Calculated properties

[r2SCAN with half a core hole] non-crystalline In-Ga oxide of metal composition In:Ga = 1:2, O atom (neighbours Ga at 1.90 Å (which has 4 O), Ga at 2.02 Å (5 O), In at 2.04 Å (4 O); 3.97 Å from the defect) at an O vacancy (charge +2; the missing O was bonded to 3 Ga; nearest metals Ga at 2.1 Å, Ga at 2.4 Å, Ga at 2.5 Å, In at 3.2 Å and Ga at 3.3 Å), spectral broadening 1 eV, measured ZnO peak used as the energy calibration standard (remark: such values missed their lab check; a learned potential made the glass): leading-edge position of the O K-edge XAS at σ_abs = 0.25 Mb = 531.85 eV, E_centroid (O K-edge XAS, 528–548 eV) = 538.90 eV, 1st peak energy in O K-XANES (of 5 peaks) = 534.6 eV, energy of the 2nd of 5 peaks in the O K-edge XANES = 537.8 eV, O K-edge photoabsorption peak location (no. 3 of 5) = 539.4 eV, O K-edge XAS peak position (4th of 5 peaks) = 541.7 eV